We ran r²SCAN on r²SCAN+rVV10 geometries on (La_Hf, V_O) defect pair at the 180° domain wall parallel to (010) in the polar orthorhombic Pca2₁ phase of HfO2 (with the tetragonal pattern kept and the polar layers in register, charge +1, defect at (0, 0, 0) and (-0.25, -0.25, 0.25) of the non-polar parent's cell, 3-fold O site, one defect per 53 Å² of wall) (remark: not checked against measurements; the defect's form is only metastable; uncorrected for its images' field, which can attract the wall) and found that its energy difference between the two domains (absolute value) is 0.457 eV.
When the Gd_Hf defect at the head-to-tail 90° (011) domain wall in Pca21 HfO2 (a twin that exchanges b and c, by the operation (a,c,b), charge -1, defect at (0.5, 0.5, 0) of the non-polar parent's cell, one defect per 74 Å² of wall) is calculated with PBEsol on r²SCAN+rVV10 geometries (remark: not checked against measurements; the two domains differ here, though by symmetry they shouldn't; the periodic cell distorts the wall's potential step; uncorrected for its images' field, which can attract the wall), the energy difference between the two domains (absolute value) is 0.031 eV.
We ran LDA on r²SCAN+rVV10 geometries on an O vacancy at the 180° domain wall on (100) in polar orthorhombic (Pca2₁) HfO2 (with the tetragonal pattern kept and the polar layers in register, charge +2, defect at (0.25, 0.75, 0.25) of the non-polar parent's cell, 3-fold O site, one defect per 51 Å² of wall) (remark: not checked against measurements; the defect changes its form as the wall passes; uncorrected for its images' field, which can attract the wall) and found that its energy difference between the two domains (absolute value) is 0.006 eV.
When substitutional Al_Hf defect at the (100) 180° domain wall of Pca2_1 HfO2 (with the tetragonal pattern reversed and the polar layers in register, charge -1, defect at (0, 0, 0) of the non-polar parent's cell, one defect per 51 Å² of wall) is calculated with r²SCAN on r²SCAN+rVV10 geometries (remark: not checked against measurements; uncorrected for its images' field, which can attract the wall), the energy difference between the two domains (absolute value) is 0.006 eV.
When the Y_Hf–V_O complex at the head-to-tail 90° (011) domain wall in orthorhombic Pca21 HfO2 (a twin that exchanges b and c, by the operation (a,c,b), charge +1, defect at (0.5, 0, 0.5) and (0.25, -0.25, 0.75) of the non-polar parent's cell, 3-fold O site, one defect per 74 Å² of wall) is calculated with r²SCAN+rVV10 (remark: not checked against measurements; the periodic cell distorts the wall's potential step; uncorrected for its images' field, which can attract the wall), the energy difference between the two domains (absolute value) is 0.099 eV.
We ran r²SCAN on r²SCAN+rVV10 geometries on substitutional N_O defect at the (100) 180° domain wall of Pca2_1 ZrO2 (with the tetragonal pattern kept and the polar layers in register, charge -1, defect at (0.25, 0.75, 0.25) of the non-polar parent's cell, 3-fold O site, one defect per 51 Å² of wall) (remark: not checked against measurements; uncorrected for its images' field, which can attract the wall) and found that its energy difference between the two domains (absolute value) is 0.002 eV.
When substitutional Y_Zr defect at the (100) 180° domain wall of Pca2_1 ZrO2 (with the tetragonal pattern kept and the polar layers in register, charge -1, defect at (0, 0, 0) of the non-polar parent's cell, one defect per 51 Å² of wall) is calculated with r²SCAN on r²SCAN+rVV10 geometries (remark: not checked against measurements; uncorrected for its images' field, which can attract the wall), the energy difference between the two domains (absolute value) is 0.005 eV.
When (Al_Hf, V_O) defect pair at the 180° domain wall parallel to (100) in the polar orthorhombic Pca2₁ phase of Hf0.5Zr0.5O2 (with the tetragonal pattern reversed and the polar layers in register, cations ordered in planes that alternate along c, charge +1, defect at (0, 0, 0) and (0.25, -0.25, 0.25) of the non-polar parent's cell, 3-fold O site, one defect per 51 Å² of wall) is calculated with r²SCAN on r²SCAN+rVV10 geometries (remark: not checked against measurements; the defect changes its form as the wall passes; uncorrected for its images' field, which can attract the wall), the energy difference between the two domains (absolute value) is 0.012 eV.
We ran r²SCAN+rVV10 on substitutional La_Hf defect at the (010) 180° domain wall of Pca2_1 Hf0.5Zr0.5O2 (with the tetragonal pattern kept and the polar layers in register, cations ordered in planes that alternate along c, charge -1, defect at (0, 0, 0) of the non-polar parent's cell, one defect per 53 Å² of wall) (remark: not checked against measurements; uncorrected for its images' field, which can attract the wall) and found that its energy difference between the two domains (absolute value) is 0.000 eV.
When the Nb_Li point defect in R3c LiNbO3, located at the 180° domain wall with wall plane (11-20) (the Y wall, charge +4, defect at (0.25, 0.25, 0.25) of the non-polar parent's rhombohedral cell, one defect per 82 Å² of wall) is calculated with r²SCAN+rVV10 (remark: not checked against measurements; uncorrected for its images' field, which can attract the wall), the energy difference between the two domains (absolute value) is 0.001 eV.
We ran r²SCAN on r²SCAN+rVV10 geometries on substitutional Ti_Hf defect at the (100) 180° domain wall of Pca2_1 HfO2 (with the tetragonal pattern kept and the polar layers in register, charge 0, defect at (0, 0, 0) of the non-polar parent's cell, one defect per 51 Å² of wall) (remark: not checked against measurements) and found that its energy difference between the two domains (absolute value) is 0.002 eV.
We ran LDA on r²SCAN+rVV10 geometries on Al in place of Zr paired with a vacancy of O at the 180° domain wall on (100) in polar orthorhombic (Pca21) ZrO2 (with the tetragonal pattern reversed and the polar layers in register, charge +1, defect at (0, 0, 0) and (0.25, -0.25, 0.25) of the non-polar parent's cell, 3-fold O site, one defect per 51 Å² of wall) (remark: not checked against measurements; the defect changes its form as the wall passes; uncorrected for its images' field, which can attract the wall) and found that its energy difference between the two domains (absolute value) is 0.015 eV.
When H in place of O at the 180° domain wall on (100) in polar orthorhombic (Pca21) Hf0.5Zr0.5O2 (with the tetragonal pattern reversed and the polar layers in register, cations ordered in planes that alternate along c, charge +1, defect at (0.25, 0.75, 0.25) of the non-polar parent's cell, 3-fold O site, one defect per 51 Å² of wall) is calculated with r²SCAN+rVV10 (remark: not checked against measurements; the two domains differ here, though by symmetry they shouldn't; uncorrected for its images' field, which can attract the wall), the energy difference between the two domains (absolute value) is 0.053 eV.
We ran r²SCAN+rVV10 on Si in place of Hf at the 180° domain wall on (100) in polar orthorhombic (Pca21) Hf0.5Zr0.5O2 (with the tetragonal pattern reversed and the polar layers in register, cations ordered in planes that alternate along c, charge 0, defect at (0, 0, 0) of the non-polar parent's cell, one defect per 51 Å² of wall) (remark: not checked against measurements; the defect partly reverses its neighbours) and found that its energy difference between the two domains (absolute value) is 0.018 eV.
When substitutional N_O defect at the (100) 180° domain wall of Pca2_1 Hf0.5Zr0.5O2 (with the tetragonal pattern reversed and the polar layers in register, cations ordered in planes that alternate along c, charge -1, defect at (0.25, 0.75, 0.25) of the non-polar parent's cell, 3-fold O site, one defect per 51 Å² of wall) is calculated with r²SCAN on r²SCAN+rVV10 geometries (remark: not checked against measurements; uncorrected for its images' field, which can attract the wall), the energy difference between the two domains (absolute value) is 0.003 eV.
When Y in place of Hf at the 180° domain wall on (010) in polar orthorhombic (Pca21) Hf0.5Zr0.5O2 (with the tetragonal pattern kept and the polar layers in register, cations ordered in planes that alternate along c, at -2% biaxial strain across the polar axis, charge -1, defect at (0, 0, 0) of the non-polar parent's cell, one defect per 53 Å² of wall) is calculated with PBEsol on r²SCAN+rVV10 geometries (remark: not checked against measurements; the periodic cell distorts the wall's potential step; uncorrected for its images' field, which can attract the wall), the energy difference between the two domains (absolute value) is 0.021 eV.